Calculations on the band of the C-C stretch of CH3 bonded to C (one mode per cell) at the reacting site after the step O-MoCl4* + AlEt3 → O-MoEtCl3* + AlEt2Cl (earlier: MoCl5 binds at O-H and loses Cl as HCl) on α-cristobalite SiO2(101) with 4.9 single silanols per nm² (1.6 nm² cell) with rev-vdW-DF2 (remark: the product may have lower forms) yield a mean length of the stretching bonds of 1.529 Å.